First-principles data

formula; space group; case; theory; remark; result
Cu; Fm-3m; Ir on Cu's site at the intrinsic stacking fault on (111); r²SCAN; -; "Bader charge of Ir at the site nearest the fault plane -0.67 e; nearest-neighbour distance of Ir at the site closest to the fault plane 2.558 angstrom; Q_Bader(Ir), far from the fault -0.68 e; Ir nearest-neighbour distance far from the fault plane 2.558 angstrom; relaxation volume Ω_rel in the bulk-like region distant from the fault 3.7 Å³"
O2* → 2 O* on O-precovered Ru(10-15) (8.9 O/nm²); -; 1.35 nm² cell; rev-vdW-DF2; "the layer rearranges into a higher form than its reference, and a lower one may exist; the search may have missed a lower arrangement of the layer"; "oxygen–oxygen distance in the transition structure (bond being broken) 1.71 angstrom; magnitude of the TS imaginary frequency with the slab atoms held fixed 503 cm⁻¹; Q_ads^TS (Bader, net) -0.82 e; ΔZPE‡ (forward) -0.04 eV"
clean (110)-oriented RuAl surface; -; C atom (bonded to 2 H, C and Ga, and to Ru of the surface) of intact adsorbed GaEt3, coverage 1.00 per nm²; r2SCAN ΔSCF on r2SCAN+rVV10 geometries; "its lab check passed, but had no case like this; partly dissociated, with a bond stretched by over 18%; at best metastable, as a reacted form is lower"; C 1s core-level binding energy relative to EF (calibrated against one experimental peak) 283.55 eV
H-free a-SiO_xC_y with 9 at.% C (cell composition Si42C10O64); -; one Xe atom, at one cell's bottleneck, in a ring of 10 Si, 1 C and 9 O atoms, centred 2 Å from the nearest atom of the undisturbed glass, closest contact Xe to O 2.75 Å; PBE0-D3(BJ) on r2SCAN+rVV10 geometries; "not checked against measurements; the glass is a bond-switching model"; "overall permeation barrier along the optimal minimum-energy path (MEP) through the glass, referenced to the isolated gas species 1.89 eV; migration energy Em (deepest site to the peak of the lowest-barrier path across the glass) 2.36 eV"
amorphous In-Ga-Zn oxide (In:Ga:Zn = 5:1:6); -; "In atom (bonded to 6 O; to 5 O without the defect; 2.93 Å from the defect) at an O vacancy (charge 0; the missing O was bonded to 3 In and 1 Zn; nearest metals In at 1.5 Å, Zn at 1.8 Å, In at 2.3 Å, In at 2.9 Å and Zn at 3.3 Å)"; LAK on r2SCAN geometries; "such values missed their lab check, which had only other elements; a learned potential made the glass; the sign means little, as η is near 1"; ¹¹⁵In C_Q -307 MHz
an isolated pair of neutral C and Ta atoms; -; lowest electronic state found, relative to the separate atoms; scalar-relativistic MP2; "not checked against measurements; lacks spin-orbit coupling, which matters here"; "pair interaction energy at an interatomic distance of 0.8 Å 119.7 eV; pair interaction energy at an interatomic distance of 0.9 Å 68.58 eV; pair interaction energy at an interatomic distance of 1 Å 38.40 eV; pair interaction energy at an interatomic distance of 1.1 Å 20.13 eV; pair interaction energy at an interatomic distance of 1.2 Å 8.807 eV; pair interaction energy at an interatomic distance of 1.3 Å 1.944 eV"
transition state 2 of the aqueous-phase In(OH)2(H2O)-OIn(OH)2(H2O) + HCl reaction (In–O scission, cluster model of In2O3); -; "3 further explicit waters, etchant at 1 mol/L, its parts already together, a path on which the metal first binds the new group; at this point: In-O breaks and H transfer"; B3LYP-D4/C-PCM; -; "In(central)–O(leaving) bond length 2.893 angstrom; magnitude of the unstable-mode frequency 126 cm⁻¹"
gaseous ZrCl4(NHMe2); -; name: tetrachloro(dimethylamine)zirconium; ωB97X-D3(BJ); -; ZPE 2.769 eV
aqueous equilibrium [Ce(H2O)9]⁴⁺ + H2PO4⁻ ⇌ [Ce(H2PO4)(H2O)8]³⁺ + H2O; -; ligand, in any protonation state: phosphate; r2SCAN-D4/SMD//B3LYP-D4 with 12 explicit outer waters; "the same calculation in ωB97M-V/SMD missed its lab check; the method's mean absolute error on like measurements is 1.9 log units"; log10 K_assoc at T = 25 °C 1.3
the gas-phase reaction GaCl2(OCH2CF3) → GaCl2 + OCH2CF3; -; -; a collision-limit estimate on ωB97M(2)//PBE0-D3(BJ); not checked against measurements; "maximum possible log10 k∞ at 200 °C, k∞ in s⁻¹ -21.8; maximum possible log10 k∞ at 300 °C, k∞ in s⁻¹ -14.5; maximum possible log10 k∞ at 400 °C, k∞ in s⁻¹ -9.4"
near-interface H interstitial in Si4O5N2/Si(001); -; 1.3 Å into the Si from interface 1, bonded to 1 Si at charge +1, bonded to 1 Si at charge -1; HISS; "one site in one model; includes a wider rearrangement of the stack; a lower state of another sort isn't counted; not converged with the cell's size; its depth differs with its charge; the same calculation in HSE06 missed its lab check"; effective electron correlation energy, U_eff, of the defect in charge state 0 -1.62 eV
germanium–barium neutral-atom pair in isolation; -; lowest electronic state found, spin-unrestricted; scalar-relativistic LDA; unlike r2SCAN's; "difference between the numbers of majority- and minority-spin electrons at 0.45 Å 2; difference between the numbers of majority- and minority-spin electrons at 2.4 Å 0.00"
HF adsorbed on the hydroxylated monoclinic HfO2 (001) surface (7.6 bridging OH/nm²); -; coverage 0.95 per nm², reacted: split into F (on Hf) and H (on O), 1 F-H bond opened; rev-vdW-DF2//r2SCAN+rVV10; "not checked against measurements; other products may be lower"; adsorption energy with surface reaction, referenced to the gas-phase molecule (exothermic negative) -1.42 eV
CoSi2(111) (clean, Si-Co-Si termination); -; etch step HF(g) → F (on 1 Si) + H (on 1 Co and 1 Si) (HF breaking its H-F bond), 1.10 nm² cell; r2SCAN+rVV10; -; "ZPE correction to the activation energy from the adsorbed state -0.11 eV; zero-point vibrational energy correction to the TS energy, with separated reactants as the zero of energy -0.08 eV; change in zero-point energy on adsorption, before reaction 0.03 eV; zero-point energy correction to the reaction energy, from separated reactants to product -0.01 eV"
Li2CuSn; F-43m; r2SCAN structure; r2SCAN with spin–orbit coupling; -; "areal ballistic conductance for transport normal to the (001) plane 0.657 ×10¹⁵ S/m²; areal ballistic conductance for transport normal to the (110) plane 0.659 ×10¹⁵ S/m²; areal ballistic conductance for transport normal to the (111) plane 0.678 ×10¹⁵ S/m²"
bare W(110) versus amorphous Si3N4 with 4.3 NH2 and 4.3 NH per nm²; -; "initial uptake of HfCl4 after the inhibitor p-toluidine (100 Pa; a layer with a one-molecule gap in each cell wherever it stays), precursor at 10 Pa"; transition-state theory on r2SCAN+rVV10 (no better than guessing on published processes); "this method missed its lab check on sticking probabilities; first steps on ideal surfaces, not a film's selectivity; one patch of a glass that a learned potential made; the slab has a lower form; this approach missed its lab check on selectivity; uptake on Si3N4 may be too high; uptake on W(110) may be too high"; "log10 of the uptake rate ratio of W(110) to Si3N4 at 150 °C 0.0; log10 of the uptake rate ratio of W(110) to Si3N4 at 250 °C 0.0; log10 of the uptake rate ratio of W(110) to Si3N4 at 350 °C 0.0"
Co(iPr-amd) adsorbed on Co/Si-terminated CoSi(100); -; iPr-amd: N,N'-diisopropylacetamidinate; rev-vdW-DF2; -; longest C-N bond length in the adsorbate 1.51 angstrom
magnesium–argon neutral-atom pair in isolation; -; lowest electronic state found, head-on collision, by centre-of-mass energy; scalar-relativistic ωB97M-V; not checked against measurements; "minimum interatomic separation R_min in a collision at 1 eV 2.322 angstrom; minimum interatomic separation R_min in a collision at 3 eV 1.898 angstrom; minimum interatomic separation R_min in a collision at 10 eV 1.532 angstrom; minimum interatomic separation R_min in a collision at 30 eV 1.235 angstrom; minimum interatomic separation R_min in a collision at 100 eV 0.884 angstrom; minimum interatomic separation R_min in a collision at 300 eV 0.621 angstrom"
boron nitride; F-43m, cubic; H_i, charge -1, C3v symmetry; r²SCAN; -; "d(H–B) at the defect 1.182 angstrom; net spin magnetic moment 0 Bohr magnetons"
a single Cu adatom on Mo(110) under 1.5% of biaxial compression; -; -; RPBE; the same calculation in r2SCAN+rVV10 missed its lab check on metal adatoms; energy of adsorption from the free atom (negative for stable adsorption) -2.938 eV
4H-silicon carbide; P6_3mc, hexagonal; V_C–V_Si center, 4H polytype, charge -2, on the Si site with 4 C at 1.88 to 1.89 Å and the C site with 4 Si at 1.88 to 1.90 Å; r²SCAN; such values missed their lab check; "initial-state C 1s core-level binding-energy shift relative to the perfect crystal (single atom 2.5 Å from the defect center, lower value of the 2 inequivalent sites at that distance) -2.35 eV; mean C 1s BE shift vs. defect-free bulk in the initial-state approximation (2 atoms 2.5 Å from the defect centre, higher-valued of 2 groups at this distance) -2.25 eV; initial-state shift in C 1s core-electron binding energy (ΔCEBE) from its perfect-crystal value, for a single atom 3.2 Å from the defect center -0.40 eV"
NH3/Co(0001); -; 0.85 nm² cell; r2SCAN+rVV10//rev-vdW-DF2; not checked against measurements; "ΔE_ads per adsorbate (mean, 1.2 nm^-2, negative = exothermic) -0.97 eV; ΔE_ads per adsorbate (mean, 2.4 nm^-2, negative = exothermic) -0.86 eV; ΔE_ads per adsorbate (mean, 3.5 nm^-2, negative = exothermic) -0.78 eV; ΔE_ads per adsorbate (mean, 4.7 nm^-2, negative = exothermic) -0.67 eV; ΔE_ads per adsorbate (mean, 5.9 nm^-2, negative = exothermic) -0.57 eV"
a-In–Ga–Zn–O with cation ratio In:Ga:Zn = 4:2:3; -; Zn atom (bonded to 4 O at 1.93 to 2.00 Å), defect-free, quenched sample 2; HSE06 on r2SCAN geometries; "such values missed their lab check; a learned potential made the glass"; C_Q(⁶⁷Zn) 16.5 MHz
α-quartz SiO2(0001) with a geminal silanol surface concentration of 9.7 × 10¹⁴ cm⁻²; -; "F atom (bonded to O of the surface; accepting an H bond from O) of reacted F2 (split into FHO (with OH from the slab, with no bond to the surface) and F (on Si)), coverage 0.70 per nm²"; r2SCAN ΔSCF on r2SCAN+rVV10 geometries; "not checked against measurements; other products may be lower; less sure, as electrons probably drifted into a level that the hole pulls down"; "F 1s binding energy minus that of F bonded to F in gaseous F2 -3.87 eV; final-state effect on the fluorine 1s core-level shift from fluorine bonded to another F atom in an isolated F2 molecule -2.62 eV"
amorphous Al2O3 with 7.2 OH per nm²; -; "reaction O-[C4H12NSi]* + Mo(NtBu)2(NMe2)2 → O-Mo(NtBu)2(NMe2)* + [C4H12NSi]NMe2 (Mo(NtBu)2(NMe2)2 = bis(tert-butylimido)bis(dimethylamido)molybdenum) at a full inhibitor layer of bis(dimethylamino)dimethylsilane (bound by SiMe2(NMe2)2 + H* → SiC4H12N* + C2H7N; 1.8 per nm²), less one molecule per cell,, 1.11 nm² cell, gas at 10 Pa"; transition-state theory on rev-vdW-DF2//r2SCAN+rVV10; "not checked against measurements; an unconfirmed saddle; crowded by its periodic images; one patch of a glass that a learned potential made; other bonds change too; the slab has a lower form; with estimated vibrations"; log10 of the forward rate constant from the adsorbed state (s⁻¹) at 250 °C -8.6
ZrAl3-type Pd3In; -; r2SCAN structure; HSE; -; "areal ballistic conductance for transport normal to the (001) plane 0.228 ×10¹⁵ S/m²; areal ballistic conductance for transport normal to the (100) plane 0.259 ×10¹⁵ S/m²; areal ballistic conductance for transport normal to the (110) plane 0.254 ×10¹⁵ S/m²; areal ballistic conductance for transport normal to the (101) plane 0.256 ×10¹⁵ S/m²; areal ballistic conductance for transport normal to the (111) plane 0.256 ×10¹⁵ S/m²"
amorphous Si3N4 with areal densities of 4.3 × 10¹⁴ NH2/cm² and 4.3 × 10¹⁴ NH/cm²; -; reacted O2 (split into O (on N) and O (on Si)), coverage 0.86 per nm²; r2SCAN on r2SCAN+rVV10 geometries; "one small patch, and a learned potential made the glass; the surface is metastable, as it has a lower form; other products may be lower"; change in the vacuum energy level from the adsorbate-free to the adsorbate-covered surface 0.60 eV
ZrCp(NMe2)3 adsorbed on bare Si(100), with buckled dimers (p(2×2)); -; coverage 0.85 per nm², intact; r2SCAN+rVV10; partly dissociated, with a bond stretched by over 18%; "deformation energy of the surface 0.90 eV; deformation energy of the adsorbate 2.89 eV; ΔE_int of the deformed adsorbate and slab -7.35 eV; Ec^nl contribution to E_ads -0.91 eV"
clean W(110); -; O atom (bonded to Mo, and to 2 W of the surface) of intact adsorbed MoO2Cl2, coverage 0.88 per nm²; r2SCAN ΔSCF on r2SCAN+rVV10 geometries; "not checked against measurements; partly dissociated, with a bond stretched by over 18%; at best metastable, as a reacted form is lower"; "O 1s XPS chemical shift referenced to O bonded to Mo in the free MoO2Cl2 molecule after addition of the adsorbate-free surface's work function -3.26 eV; initial-state O 1s chemical shift referenced to Mo-bonded O in the free MoO2Cl2 molecule, after adding the surface's pre-adsorption work function -0.34 eV; final-state component ΔE_final of the O 1s shift from O bonded to Mo in MoO2Cl2 gas, after addition of the work function of the surface without adsorbate -2.92 eV"
gas-phase ion-pair formation e⁻ + LaCl2(SMe) → LaCl(SMe)⁺ + Cl⁻ + e⁻; -; -; ωB97M-V//ωB97X-D3(BJ); not checked against measurements; thermodynamic threshold energy at 0 K 7.35 eV
gas-phase ion-pair formation e⁻ + MoCl(NMe2) → MoCl⁺ + NMe2⁻ + e⁻; -; -; B2GP-PLYP-D3(BJ)//ωB97X-D3(BJ); not checked against measurements; thermodynamic threshold energy at 0 K 10.72 eV
bare W(110) versus methylated amorphous SiO2 (a model of SiOCH), with 2.8 Si-CH3 and 1.4 OH per nm²; -; initial uptake of pentakis(dimethylamido)tantalum with no inhibitor, precursor at 10 Pa; transition-state theory on optB88-vdW//r2SCAN+rVV10 (no better than guessing on published processes); "r2SCAN+rVV10 missed its lab check on sticking probabilities; first steps on ideal surfaces, not a film's selectivity; one patch of a glass that a learned potential made; the slab may have a lower form; this approach missed its lab check on selectivity; uptake on W(110) may be too high"; "log10 of the uptake rate ratio of W(110) to SiOCH at 150 °C 0.0; log10 of the uptake rate ratio of W(110) to SiOCH at 250 °C 0.0; log10 of the uptake rate ratio of W(110) to SiOCH at 350 °C 0.0"